Calculations on RuNi3Ge2Si2 in Pm (-3% biaxial strain in the (001) plane) with DFT (PBEsol) yield a density of states within about 0.2 eV of the Fermi level of 0.239 states/eV per atom, an energy relative to the unstrained cell of 22.54 meV/atom and a mean in-plane stress, positive in tension of -9.495 GPa.